crystal	space group	system	method	result
monoclinic Mg₂ZnO₃	#9	neutral Zn vacancy, relative to the pure elements, supercell of 36 atoms	PBEsol	E_form 6.33 eV
tetragonal ordered Cs₀.₅Rb₂.₅OBr	#139	-	PBE	direction-averaged hole mass m_h (harmonic mean) 0.866 mₑ
cubic AgCuNiSn	#216	(110) slab, film 8.9 angstroms in thickness	r2SCAN	vacuum work function 4.43 eV
monoclinic BaSeS	#9	(010) slab, film 9.8 angstroms in thickness	PET-OMat-S (machine-learned potential)	E_surf 0.48 J/m²